Rh (Fm-3m), (11 9 -1) surface, unreconstructed, vicinal to (110) by LDA on rescaled PBEsol geometries (remark: not checked against measurements) → E_vac − EF 5.0 eV